formula; symmetry; system; theory; remark; result
NbC; Fm-3m, cubic; platinum diffusing by the vacancy mechanism, replacing carbon, with a carbon-site vacancy as its partner; RPBE on r2SCAN geometries; "not checked against measurements; the ideal crystal is unstable in this method; activation energies built on it missed their lab check"; "activation energy for migration in three dimensions 2.88 eV; E_saddle,max (solute hops) − E_min (solute–vacancy pair) 2.34 eV"
RhAl; Pm-3m, cubic; titanium diffusing by the vacancy mechanism, replacing aluminum, with an aluminum-site vacancy as its partner; PBEsol on r2SCAN geometries; "not checked against measurements; activation energies built on it missed their lab check"; "activation energy for migration in three dimensions 2.78 eV; E_saddle,max (solute hops) − E_min (solute–vacancy pair) 2.78 eV"
Ti5Si3; P6_3/mcm, hexagonal; beryllium diffusing by the vacancy mechanism, replacing titanium, with a titanium-site vacancy as its partner; RPBE on r2SCAN geometries; "not checked against measurements; an upper bound; activation energies built on it missed their lab check"; "activation energy for migration in the [001] direction 2.34 eV; upper limit on the migration energy for diffusion in all three dimensions 2.61 eV; E_saddle,max (solute hops) − E_min (solute–vacancy pair) 1.09 eV"
Ta; Im-3m; Sb migration by the vacancy mechanism, on Ta's site, paired with a vacancy of Ta; PBEsol on r2SCAN geometries; not checked against measurements; "activation energy for migration in three dimensions 1.08 eV; E_saddle,max (solute hops) − E_min (solute–vacancy pair) 0.54 eV; E_b(solute–vacancy), with E_b > 0 for attraction 0.57 eV"
Mo3Si; Pm-3n, cubic; osmium diffusing by the vacancy mechanism, replacing molybdenum, with a molybdenum-site vacancy as its partner; PBEsol on r2SCAN geometries; "not checked against measurements; an upper bound; activation energies built on it missed their lab check"; "activation energy for migration in three dimensions 3.02 eV; E_saddle,max (solute hops) − E_min (solute–vacancy pair) 2.60 eV"
monoclinic ZrO2; -; germanium diffusing interstitially, path: the lowest for long-range travel within one plane, charge 0; hybrid DFT (HSE06); not checked against measurements; E_m 2.65 eV
V2AlC; P6_3/mmc, hexagonal; platinum diffusing by the vacancy mechanism, replacing aluminum, with an aluminum-site vacancy as its partner; PBEsol on r2SCAN geometries; "not checked against measurements; activation energies built on it missed their lab check"; "in-plane migration barrier, (001) plane 1.01 eV; E_saddle,max (solute hops) − E_min (solute–vacancy pair) 1.01 eV"
alpha-quartz GeO2; -; zinc diffusing interstitially, path: the lowest for long-range travel along one line, charge +2; DFT-PBEsol; not checked against measurements; E_m 0.19 eV
NbAl3; I4/mmm, tetragonal; silicon diffusing by the vacancy mechanism, replacing aluminum, with an aluminum-site vacancy as its partner; optB86b-vdW on r2SCAN geometries; "not checked against measurements; activation energies built on it missed their lab check"; "in-plane migration barrier, (001) plane 1.03 eV; upper limit on the migration energy for diffusion in all three dimensions 1.24 eV; E_saddle,max (solute hops) − E_min (solute–vacancy pair) 1.00 eV"
wurtzite BeO; P63mc; K migration by the interstitial mechanism, path: the lowest for long-range travel within one plane, charge +1; hybrid DFT (HSE06); not checked against measurements; "E_m 1.14 eV; volume of migration, defined as +∂E_m/∂p 0.2 Å^3; slope of migration energy vs. tensile biaxial strain in the (001) plane 243 meV/%; lowest (signed) strain coefficient of the migration energy among orientations, under uniaxial tension along [100] 82 meV/%; highest change in migration barrier per unit tensile strain over all orientations, uniaxial stress along [100] 109 meV/%"
NiSi2; Fm-3m, cubic; indium diffusing interstitially; RPBE on r2SCAN geometries; not checked against measurements; "activation energy for migration in three dimensions 1.85 eV; formation energy of the highest transition state for In migration, referenced to bulk In 6.38 eV"
TiC; Fm-3m, cubic; rhenium diffusing interstitially; PBEsol on r2SCAN geometries; not checked against measurements; "activation energy for migration in three dimensions 1.22 eV; formation energy of the highest transition state for Re migration, referenced to bulk Re 10.32 eV; E_int − E_min, with E_int for the true interstitial and E_min for the lowest-energy form, on a host site 0.14 eV; E_m for the direct interstitial mechanism, solute never residing on a host site 1.55 eV"
NbSi2; P6222; In migration by the vacancy mechanism, on Si's site, paired with a vacancy of Si; PBEsol on r2SCAN geometries; "not checked against measurements; activation energies built on it missed their lab check"; "activation energy for migration in the [001] direction 0.97 eV; upper limit on the migration energy for diffusion in all three dimensions 1.03 eV; E_saddle,max (solute hops) − E_min (solute–vacancy pair) 0.56 eV"
TaSi2; P6_222, hexagonal; zirconium diffusing by the vacancy mechanism, replacing tantalum, with a tantalum-site vacancy as its partner; PBEsol on r2SCAN geometries; "not checked against measurements; an upper bound; activation energies built on it missed their lab check"; "activation energy for migration in the [001] direction 5.66 eV; upper limit on the migration energy for diffusion in all three dimensions 5.70 eV; E_saddle,max (solute hops) − E_min (solute–vacancy pair) 4.69 eV"
CoSi2; Fm-3m, cubic; calcium diffusing by the vacancy mechanism, replacing silicon, with a silicon-site vacancy as its partner; PBEsol on r2SCAN geometries; "not checked against measurements; an upper bound; activation energies built on it missed their lab check"; activation energy for migration in three dimensions 3.40 eV
diffusion of the pair of substitutional S and a vacancy on Si sites along the (111) twin boundary in MnP-type NiSi; -; -; RPBE; "not checked against measurements; a lower path may exist"; "migration barrier E_m, [1-10] direction 2.36 eV; E_m in the plane, perpendicular to [1-10] 2.36 eV; migration barrier along the easiest direction, referenced to bulk 0.99 eV; migration barrier in the easiest direction minus the bulk's, plus the segregation energy -0.04 eV"